DFT results

## β-Si3N4(0001) with surface densities of 6.0 nm⁻² for NH2 and 6.0 nm⁻² for NH, band of the N-H stretch of hydrogen-bonded NH2 bonded to Hf and Si (one mode per cell) at the reacting site after the step N-H* + HfI4 → N-HfI3* + HI, 1.5 nm² supercell
rev-vdW-DF2 results
remark: such values missed their lab check in r2SCAN+rVV10; the product may have lower forms
harmonic wavenumber: 3087 cm-1

## ZB indium(III) phosphide, (V_P–H_i) defect complex, charge 0, C2v symmetry, local vibrational mode: the 3rd highest of 3, a bend or wag of H across its bonds to In and In
PBEsol at r²SCAN's lattice results
remark: the cell may be too small; may depend on the cell's size and k-points
harmonic wavenumber: 552 cm-1

## Si(100)-(2×1):H with one H bonded to each Si of every dimer, band of the skeletal bend at C bonded to three C and N (mixed with the motion of the slab's own bonds; the lower in wavenumber of 2 such; 3 modes per cell) at the reacting site after the step Si-H* + Mo(NtBu)2(NMe2)2 → Si-Mo(NtBu)2(NMe2)* + HNMe2, 1.2 nm² supercell
GGA-PBEsol results
remark: the product may have lower forms
harmonic wavenumber (intensity-weighted mean): 351 cm-1

## (101)-oriented alpha-cristobalite SiO2 with 4.9 Q3 Si-OH surface sites per nm², band of the rock of CH3 bonded to N (mixed with the antisymmetric N-C stretch of CH3 bonded to N; the 2nd highest in wavenumber of 3 such; one mode per cell) at the reacting site before the step O-Hf(C5H5)(NMe2)(OH)* + H2O → O-Hf(C5H5)(OH)2* + HNMe2 (earlier: HfCp(NMe2)3 binds at O-H and loses NMe2 as HNMe2, then H2O replaces the grafted group's NMe2 with OH, releasing HNMe2), 1.6 nm² supercell
rev-vdW-DF2 results
remark: such values missed their lab check in r2SCAN+rVV10
harmonic wavenumber: 1126 cm-1

## hydroxylated α-Al2O3(0001), with 15.3 bridging OH per nm², band of the C-C stretch of CH bonded to two C and Hf (mixed with the bend of CH bonded to two C and Hf; C-C stretch of CH3 bonded to C; the 4th highest in wavenumber of 4 such; one mode per cell) at the reacting site after the step O-H* + Hf(MeCp)2Me(OMe) → O-Hf(MeCp)2(OMe)* + CH4, 1.4 nm² cell
rev-vdW-DF2 results
remark: such values missed their lab check in r2SCAN+rVV10; the product may have lower forms
harmonic wavenumber: 1247 cm-1

## pristine AlN(10-10), gain peak (mostly the symmetric C-H stretch of CH3 bonded to N) in the infrared difference spectrum (after less before, reacting groups only, field normal to the surface, 20 cm-1 line width) of the step Hf(NMe2)4 → Hf(NMe2)3* + NMe2*, 0.9 nm² supercell
r²SCAN+rVV10 results
remark: the product may have lower forms
harmonic wavenumber: 2916 cm-1

## hydroxylated (-111)-oriented monoclinic HfO2 surface with 2.3 × 10¹⁴ terminal and 2.3 × 10¹⁴ bridging OH per cm², band of the antisymmetric C-H stretch of CH3 bonded to C (2 modes per cell) at the reacting site after the step O-H* + Si(nPr)Cl3 → O-Si(nPr)Cl2* + HCl, 1.3 nm² supercell
r²SCAN+rVV10 results
remark: such values missed their lab check in r2SCAN+rVV10; the product may have lower forms
harmonic wavenumber (intensity-weighted mean): 3087 cm-1
anharmonic wavenumber (Morse estimate): 2957 cm-1
harmonic wavenumber with D in place of H: 2286 cm-1

## C-type yttrium(III) oxide, (Hf_Y–O_i) defect complex, charge -2, C1 symmetry, local vibrational mode: the 2nd highest of 3
RPBE at r²SCAN's lattice results
remark: its lab check passed, but had no case like this; may lie within the host's longitudinal optical band
harmonic wavenumber: 629 cm-1

## wurtzite gallium(III) nitride (#186), (Cd_Ga–Be_i) defect complex, charge +1, C1 but nearly Cs symmetry, local vibrational mode: the 6th highest of 7, in a phonon gap
r²SCAN results
remark: its lab check passed, but had no case like this
harmonic wavenumber: 473 cm-1

## clean Ru(0001), band of the C-O stretch of O bonded to C and Ru (the lower in wavenumber of 2 such; one mode per cell) at the reacting site after the step W(CO)6 → W(CO)5* + CO*, 1.0 nm² supercell
rev-vdW-DF2 results
remark: such values missed their lab check in r2SCAN+rVV10; the product may have lower forms
harmonic wavenumber: 1469 cm-1

## clean Mo(110), band of the C-H stretch of CH bonded to two C and Ru (5 modes per cell) at the reacting site after the step RuCp2 → Ru(C5H5)* + C5H5*, 1.1 nm² supercell
rev-vdW-DF2 results
remark: such values missed their lab check in r2SCAN+rVV10; the product may have lower forms
harmonic wavenumber (intensity-weighted mean): 3153 cm-1

## zinc-blende GeSi (#216), (P_Ge–O_i) defect complex, an ordered alloy, charge -1, C2v symmetry, local vibrational mode: the highest of 8, an asymmetric Si-O-Si stretch
r²SCAN results
harmonic wavenumber: 723 cm-1
harmonic wavenumber (64-site cell, one k-point): 722 cm-1
harmonic wavenumber (¹⁸O in place of ¹⁶O at the defect's O): 690 cm-1

## monoclinic ZrO2 (P21/c), Nb on Zr's site next to Si on Zr's site, charge +1, C1 symmetry, local vibrational mode: the 2nd highest of 2, mainly a stretch of O-Si
HSE06 at r²SCAN's lattice results
remark: its lab check passed, but had no case like this
harmonic wavenumber: 876 cm-1

## zinc-blende cadmium(II) telluride (#216), (P_Te–P_Te) defect complex, charge +1, C2v symmetry, local vibrational mode: the 3rd highest of 5, shared by the defect's P and P
HSE06 at r²SCAN's lattice results
harmonic wavenumber (64-site cell, one k-point): 252 cm-1

## AlAs(110) (clean surface), band of the skeletal bend at C bonded to As and three C (mixed with the C-As stretch of AsH bonded to Al and C; bend of AsH bonded to Al and C; the higher in wavenumber of 2 such; one mode per cell) at the reacting site after the step AsH2C(CH3)3(g) → AsHC(CH3)3* + H* (at two bonded surface atoms (bare Al and bare As)), 1.4 nm² supercell
GGA-PBEsol results
remark: the product may have lower forms
harmonic wavenumber: 503 cm-1

## amorphous InGaZnO4 with 6.9 OH/nm², band of the O-H stretch of hydrogen-bonded OH bonded to Ga (one mode per cell) at the reacting site after the step O-H* + Si(OEt)4 → O-Si(OEt)3* + EtOH, 1.2 nm² supercell
GGA-PBEsol results
remark: such values missed their lab check in r2SCAN+rVV10; one small patch, and a learned potential made the glass; the product may have lower forms
harmonic wavenumber: 3388 cm-1

## bixbyite indium sesquioxide (#206), (N_O–Zr_In) defect complex, charge 0, C1 symmetry, local vibrational mode: the only one
HSE06 at r²SCAN's lattice results
remark: its lab check passed, but had no case like this
harmonic wavenumber: 711 cm-1

## sphalerite-type ZnS(110) with a 2:1 mix of molecular and dissociated (SH + H) H2S, totaling one molecule per surface Zn, band of the less bonded S-H stretch of hydrogen-bonded SH2 bonded to Zn (one mode per cell) at the reacting site before the step S-H* + SiMe3(NMe2) → S-SiMe3* + HNMe2, 1.2 nm² supercell
r²SCAN+rVV10 results
harmonic wavenumber: 2447 cm-1
harmonic wavenumber with D in place of H: 1757 cm-1

## clean W(110), band of the bend of CH bonded to two C and W (the lower in wavenumber of 2 such; 2 modes per cell) at the reacting site after the step RuCp2 → Ru(C5H5)* + C5H5*, 1.1 nm² supercell
GGA-PBEsol results
remark: such values missed their lab check in r2SCAN+rVV10; the product may have lower forms
harmonic wavenumber (intensity-weighted mean): 689 cm-1

## A-lanthanum(III) oxide, (Al_La–Sr_La) defect complex, charge -1, C1 but nearly Cs symmetry, local vibrational mode: the 2nd highest of 4, mostly of atoms other than the defect's Al
RPBE at r²SCAN's lattice results
remark: its lab check passed, but had no case like this
harmonic wavenumber: 643 cm-1

## cubic scandium(III) oxide, (F_O–H_i) defect complex, charge 0, C1 symmetry, local vibrational mode: the 2nd highest of 3
r²SCAN results
harmonic wavenumber: 1248 cm-1
harmonic wavenumber (80-site cell, one k-point): 1284 cm-1
harmonic wavenumber (D in place of the defect's H): 899 cm-1

## clean Rh(111), band of the Mo-F stretch of F bonded to Mo (one mode per cell) at the reacting site after the step MoF6 → MoF5* + F*, 1.0 nm² supercell
GGA-PBEsol results
remark: such values missed their lab check in r2SCAN+rVV10; the product may have lower forms
harmonic wavenumber: 666 cm-1

## 4H-carborundum, (Be_Si–F_i) defect complex, 4H polytype, charge 0, Cs symmetry, local vibrational mode: the only one
PBEsol at r²SCAN's lattice results
remark: may lie within the host's longitudinal optical band
harmonic wavenumber: 945 cm-1

## clean Ir(111), band of the Mo-Cl stretch of Cl bonded to Mo (one mode per cell) at the reacting site after the step MoOCl4 → MoOCl3* + Cl*, 1.0 nm² supercell
rev-vdW-DF2 results
remark: such values missed their lab check in r2SCAN+rVV10; the product may have lower forms
harmonic wavenumber: 373 cm-1

## clean Co(0001), band of the Mo-O stretch of O bonded to two Co and Mo (one mode per cell) at the reacting site after the step MoO2Cl2 → MoOCl2* + O*, 0.8 nm² supercell
GGA-PBEsol results
remark: such values missed their lab check in r2SCAN+rVV10; the product may have lower forms
harmonic wavenumber: 673 cm-1

## 2H-molybdenum(IV) sulfide (#194), (O_S–Ti_Mo) defect complex, 2H polytype, at the measured lattice, charge 0, Cs symmetry, local vibrational mode: the 2nd highest of 4
r²SCAN results
remark: may lie within the host's longitudinal optical band
harmonic wavenumber: 492 cm-1